r²SCAN molecular dynamics predicts that a recoiling O atom in InGaZnO4 (layered, Ga/Zn-ordered structure, axes b < a < c, bonded to 2 Ga and 2 Zn, 182-atom cell at 0 K, kicked along [0.54 1 0.46], 52° from pointing at a bonded neighbour, on a line that passes 1.1 Å from the In atom 4.6 Å ahead) has a farthest excursion of the struck atom (after a recoil of 11.9 eV) of 2.74 Å and a farthest excursion of the struck atom (after a recoil of 13.1 eV) of 3.02 Å.